MnCr2Se4 [C2/m], 300 K | r2SCAN | lattice thermal conductivity 4.2 W/(m K) | isotopically pure lattice thermal conductivity 4.3 W/(m K) | lattice thermal conductivity in 100 nm grains 3.2 W/(m K) | lattice thermal diffusivity 2.2 mm²/s | isochoric heat capacity 1.90 MJ/(m³ K) | heat capacity weighted anharmonic linewidth percent of frequency 1.4
La2Pd2AsPO2 [P4mm], 600 K | r2SCAN (remark: metallic, and in good metals electrons carry most of the heat; the lattice part leaves out scattering by electrons, so may be too high) | lattice thermal conductivity 1.6 W/(m K) | isotopically pure lattice thermal conductivity 1.6 W/(m K) | lattice thermal conductivity in 100 nm grains 1.4 W/(m K) | lattice thermal diffusivity 0.70 mm²/s | isochoric heat capacity 2.21 MJ/(m³ K) | heat capacity weighted anharmonic linewidth percent of frequency 7.5
Mg3Al14O24 [Cm], 600 K | r2SCAN | lattice thermal conductivity 9.5 W/(m K) | isotopically pure lattice thermal conductivity 9.5 W/(m K) | lattice thermal conductivity in 100 nm grains 6.6 W/(m K) | lattice thermal diffusivity 2.4 mm²/s | isochoric heat capacity 3.90 MJ/(m³ K) | heat capacity weighted anharmonic linewidth percent of frequency 2.1
ScAsO3 [R3m], 600 K | r2SCAN | lattice thermal conductivity (a) 6.0 W/(m K) | lattice thermal conductivity (b) 6.0 W/(m K) | lattice thermal conductivity (c) 4.3 W/(m K)
SrSb2O4 [C2/m], 600 K | r2SCAN+rVV10 | lattice thermal conductivity (b) 4.6 W/(m K)
thorium nitride bromide [P4/nmm], 300 K | r2SCAN+rVV10 | lattice thermal conductivity (a) 11 W/(m K) | lattice thermal conductivity (b) 11 W/(m K) | lattice thermal conductivity (c) 1.5 W/(m K)
gold monosulfide [C2/m], 300 K | r2SCAN+rVV10 | lattice thermal conductivity 13 W/(m K) | isotopically pure lattice thermal conductivity 13 W/(m K) | lattice thermal conductivity in 100 nm grains 8.3 W/(m K) | lattice thermal diffusivity 7.7 mm²/s | isochoric heat capacity 1.74 MJ/(m³ K) | heat capacity weighted anharmonic linewidth percent of frequency 0.61
ZrTaVO6 [P4_2nm], 600 K | r2SCAN+U | lattice thermal conductivity 3.7 W/(m K) | isotopically pure lattice thermal conductivity 3.8 W/(m K) | lattice thermal conductivity in 100 nm grains 3.1 W/(m K) | lattice thermal diffusivity 1.1 mm²/s | isochoric heat capacity 3.28 MJ/(m³ K) | heat capacity weighted anharmonic linewidth percent of frequency 5.6
Fe3Ge2O8 [P2_1/c], 600 K | r2SCAN+U | lattice thermal conductivity (a) 3.3 W/(m K) | lattice thermal conductivity (b) 3.9 W/(m K) | lattice thermal conductivity (c) 3.3 W/(m K)
GeSbSe [Pnna], 300 K | r2SCAN+rVV10 | lattice thermal conductivity (a) 2.5 W/(m K) | lattice thermal conductivity (b) 2.8 W/(m K) | lattice thermal conductivity (c) 0.56 W/(m K)
Ba4MgSi2N6 [Fddd], 600 K | r2SCAN | lattice thermal conductivity (a) 3.1 W/(m K) | lattice thermal conductivity (b) 0.82 W/(m K) | lattice thermal conductivity (c) 1.2 W/(m K)
rhombohedral lanthanum cobalt manganite, 300 K | r2SCAN+U | lattice thermal conductivity (a) 2.2 W/(m K) | lattice thermal conductivity (b) 2.2 W/(m K) | lattice thermal conductivity (c) 2.6 W/(m K)
GeSi64 [P-43m], at 300 K | r2SCAN (remark: metallic, and in good metals electrons carry most of the heat; the lattice part leaves out scattering by electrons, so may be too high) | lattice thermal conductivity 11 W/(m K) | isotopically pure lattice thermal conductivity 11 W/(m K) | lattice thermal conductivity in 100 nm grains 7.7 W/(m K) | lattice thermal diffusivity 6.4 mm²/s | isochoric heat capacity 1.66 MJ/(m³ K) | heat capacity weighted anharmonic linewidth percent of frequency 0.80
Ba2TeSe [R-3m], at 600 K | r2SCAN+rVV10 | lattice thermal conductivity 2.5 W/(m K) | isotopically pure lattice thermal conductivity 2.5 W/(m K) | lattice thermal conductivity in 100 nm grains 2.1 W/(m K) | lattice thermal diffusivity 2.4 mm²/s | isochoric heat capacity 1.04 MJ/(m³ K) | heat capacity weighted anharmonic linewidth percent of frequency 2.7
CaGeIrO6 [P-31c], at 600 K | r2SCAN | lattice thermal conductivity 4.6 W/(m K) | isotopically pure lattice thermal conductivity 4.6 W/(m K) | lattice thermal conductivity in 100 nm grains 3.5 W/(m K) | lattice thermal diffusivity 1.5 mm²/s | isochoric heat capacity 3.08 MJ/(m³ K) | heat capacity weighted anharmonic linewidth percent of frequency 2.7
AgScP2O7 [P21/c], at 300 K | r2SCAN | lattice thermal conductivity (a) 0.98 W/(m K) | lattice thermal conductivity (b) 0.92 W/(m K) | lattice thermal conductivity (c) 1.2 W/(m K)